{"compound": "alpha-quartz SiO2", "space_group": "P3221", "system": "Hf on Si's site next to a vacancy of O, charge -1, spin 1/2, about C1 symmetry, nucleus: O with 1 Si at 1.58 Å and 1 Hf at 1.97 Å, 1.97 Å from the atom with the most spin", "method": "r²SCAN on HSE06 geometries", "remark": "a lower, rearranged state exists", "e²qQ/h for ¹⁷O [MHz]": -2.25, "integrated spin magnetization in the atom's Voronoi volume [electrons]": 0.048}